First-principles data

DFT-PBEsol predicts that the band of the O-H stretch of OH bonded to two Hf and Mo (one mode per cell) at the reacting site after the step O-H* + MoO2Cl2 → O-MoO2Cl* + HCl on hydroxylated monoclinic HfO2(001), with 7.6 bridging OH per nm² (1.1 nm² cell) (remark: not checked against measurements; the product may have lower forms) has an infrared intensity (per cell, field normal to the surface) of 5.7 km/mol. rev-vdW-DF2 gives the band of the Ge-H stretch of GeH3 bonded to Si (the lower in wavenumber of 2 such; one mode per cell) at the reacting site after the step GeH4(g) → GeH3* + H* (at the two atoms of one dimer (bare Si and bare Sn)) on clean Si(001)-(2×1) surface (cell area 2.4 nm²) (remark: not checked against measurements; the product may have lower forms) an infrared intensity (per cell, field normal to the surface) of 8.1 km/mol. r²SCAN+rVV10 predicts that the band of the symmetric Co-F stretch of F bonded to two Co and Mo (mixed with the Mo-F stretch of F bonded to two Co and Mo; 2 modes per cell) at the reacting site after the step MoF6 → MoF5* + F* on adsorbate-free Co(0001) (cell area 0.8 nm²) (remark: not checked against measurements; the product may have lower forms) has an infrared intensity (per cell, field normal to the surface) of 4.2 km/mol. r²SCAN+rVV10 predicts that the band of the wag of H bonded to Mo and Si (one mode per cell) at the reacting site before the step SiH2* → SiH* + H* (earlier: SiH4 dissociates at its bond to H, then the fragment gives H to the face) on bare Mo(110) (1.1 nm² cell) (remark: not checked against measurements) has an infrared intensity (per cell, field normal to the surface) of 0.0 km/mol. rev-vdW-DF2 predicts that the band of the bend of NH bonded to Hf and Si (one mode per cell) at the reacting site after the step N-Hf(NH2)(NEtMe)2* + NH3 → N-Hf(NH2)2(NEtMe)* + HNEtMe (earlier: Hf(NEtMe)4 binds at N-H and loses NEtMe as HNEtMe, then NH3 replaces the grafted group's NEtMe with NH2, releasing HNEtMe) on (0001) face of beta-Si3N4 carrying 6.0 NH2 sites and 6.0 NH sites per nm² (cell area 1.5 nm²) (remark: not checked against measurements; the product may have lower forms) has an infrared intensity (per cell, field normal to the surface) of 84 km/mol. r²SCAN+rVV10 predicts that the band of the Mo-O stretch of O bonded to Mo (one mode per cell) at the reacting site after the step O-MoOCl3* + H2S → O-MoOCl2(SH)* + HCl (earlier: MoOCl4 binds at O-H and loses Cl as HCl) on (101)-oriented alpha-cristobalite SiO2 with 4.9 Q3 Si-OH surface sites per nm² (cell area 1.6 nm²) (remark: not checked against measurements; the product may have lower forms) has an infrared intensity (per cell, field normal to the surface) of 6.2 km/mol. DFT-PBEsol gives the band of the umbrella of CH3 bonded to N (mixed with the antisymmetric deformation of CH3 bonded to N; antisymmetric deformation of CH3 bonded to Si; the higher in wavenumber of 2 such; one mode per cell) at the reacting site after the step SiMe3(NMe2) → SiMe3* + NMe2* on bare GaN(10-10) (cell area 1.0 nm²) (remark: not checked against measurements; the product may have lower forms; rough, from few k-points) an infrared intensity (per cell, summed over both in-plane directions) of 14 km/mol. rev-vdW-DF2 predicts that the band of the bend of OH bonded to two Zr (mixed with the antisymmetric Zr-O stretch of OH bonded to two Zr; the 3rd highest in wavenumber of 4 such; 4 modes per cell) on hydroxylated monoclinic ZrO2(001), with 7.5 bridging OH per nm² (1.1 nm² cell) (remark: not checked against measurements; less sure, as it couples to atoms that were held) has an infrared intensity (per cell, field normal to the surface) of 88 km/mol. DFT-PBEsol gives the band of the O-H stretch of weakly hydrogen-bonded OH bonded to two Al (the higher in wavenumber of 2 such; one mode per cell) at the reacting site before the step O-SiMe3* + Al2Me6 → O-Al2Me5* + SiMe4 (earlier: SiMe3(NMe2) binds at O-H and loses NMe2 as HNMe2) on hydroxylated alpha-Al2O3 (0001) carrying 15.3 × 10¹⁴ bridging OH/cm² (cell area 1.4 nm²) (remark: not checked against measurements; rough, from few k-points) an infrared intensity (per cell, summed over both in-plane directions) of 19 km/mol. rev-vdW-DF2 gives the band of the bend of CH bonded to two C and Co (mixed with the skeletal bend at CH bonded to two C and Co; the 6th highest in wavenumber of 6 such; 5 modes per cell) at the reacting site after the step CoCp(CO)2 → Co(C5H5)(CO)* + CO* on bare Ru(0001) (1.0 nm² cell) (remark: not checked against measurements; the product may have lower forms) an infrared intensity (per cell, field normal to the surface) of 31 km/mol. rev-vdW-DF2 predicts that the band of the Mo-O stretch of O bonded to Mo (one mode per cell) at the reacting site after the step MoO2Cl* → MoO2* + Cl* (earlier: MoO2Cl2 dissociates at its bond to Cl) on bare p(2x2) Ge(100) slab with buckled Ge–Ge dimers (cell area 1.3 nm²) (remark: not checked against measurements; the product may have lower forms) has an infrared intensity (per cell, field normal to the surface) of 3.4 km/mol. r²SCAN+rVV10 predicts that the band of the O-H stretch of OH bonded to three La (the lower in wavenumber of 2 such; one mode per cell) at the reacting site before the step O-H* + MoO2Cl2 → O-MoO2Cl* + HCl on hydroxylated (0001) surface of hexagonal La2O3 with 10.0 OH groups per square nanometer (cell area 1.2 nm²) (remark: not checked against measurements; one of several forms of this termination) has an infrared intensity (per cell, field normal to the surface) of 5.4 km/mol. DFT-PBEsol predicts that the band of the bend of OH bonded to Ga and In (mixed with the bend of OH bonded to two Zn; the 3rd highest in wavenumber of 4 such; one mode per cell) at the reacting site before the step O-H* + WF6 → O-WF5* + HF on amorphous InGaZnO4 slab bearing 6.9 OH per square nanometer of surface (cell area 1.2 nm²) (remark: not checked against measurements; one small patch, and a learned potential made the glass; rough, from few k-points) has an infrared intensity (per cell, summed over both in-plane directions) of 80 km/mol. rev-vdW-DF2 predicts that the band of the in-plane vibration of H bonded to three Rh (the higher in wavenumber of 2 such; one mode per cell) at the reacting site before the step Me* + H* → CH4 (earlier: CH4 dissociates at a bond to H) on adsorbate-free Rh(111) (cell area 1.0 nm²) (remark: not checked against measurements) has an infrared intensity (per cell, field normal to the surface) of 0.0 km/mol. DFT-PBEsol predicts that the band of the bend of OH bonded to three Y (the higher in wavenumber of 2 such; one mode per cell) at the reacting site after the step O-H* + MoO2Cl2 → O-MoO2Cl* + HCl on hydroxylated bixbyite Y2O3(111), with 3.1 bridging OH per nm² (1.9 nm² cell) (remark: not checked against measurements; the product may have lower forms) has an infrared intensity (per cell, field normal to the surface) of 1.5 km/mol. r²SCAN+rVV10 predicts that the band of the bend of SiH bonded to three Ge (2 modes per cell) at the reacting site after the step Si-H* + Hf(NMe2)4 → Si-Hf(NMe2)3* + HNMe2 on (2×1)-reconstructed Si0.5Ge0.5(100) surface with each dimer atom capped by a single H (cell area 1.2 nm²) (remark: not checked against measurements; one random arrangement of the alloy; the product may have lower forms) has an infrared intensity (per cell, field normal to the surface) of 0.5 km/mol.